DFT results

| Compound | Space group | Case | Theory | Remark | Result |
|---|---|---|---|---|---|
| cubic Ge (germanium) | #227 | In on Ge's site at the coherent twin boundary on (111), q = 0, incl. its charge carrier as under heavy doping, this site minus the bulk site | PBEsol on rescaled r2SCAN geometries (VASP) | not checked against measurements | site energy ΔE in a hexagonal (ABA) stacking environment, 1.2 Å from the central plane of the planar defect -0.032 eV; site energy ΔE in a cubic (ABC) stacking environment, 2.1 Å from the central plane of the planar defect -0.014 eV |
| hexagonal SiC (silicon carbide) | #186 | Hf on Si's site at the double Shockley stacking fault (6,2) on (0001), 4H, Zhdanov notation read toward the Si face, charge state 0, relative to the same defect on the bulk cubic site | r2SCAN (VASP) | not checked against measurements | site energy at 0.9 Å from the fault center toward the anion face (cubic stacking) 0.201 eV; site energy at 1.6 Å from the fault center toward the cation face (cubic stacking) 0.200 eV; site energy at 3.5 Å from the fault center toward the anion face (cubic stacking) 0.210 eV; site energy at 4.1 Å from the fault center toward the cation face (cubic stacking) 0.194 eV; relative defect energy ΔE at a hexagonal (h) site 13.5 Å from the fault mid-plane towards the anion-polar face 0.229 eV |
| GaAs | F-43m | Sn on Ga's site at the antiphase boundary on (110), after sliding sideways from the ideal structure, charge +1, relative to its site in the bulk | PBEsol on rescaled r2SCAN geometries (VASP) | not checked against measurements | E_site at d = 0.9 Å from the fault center (neighbors: 1 Ga, 3 As) -0.238 eV; segregation energy at a site with 4 arsenic neighbours, 3.0 Å from the fault centre -0.001 eV |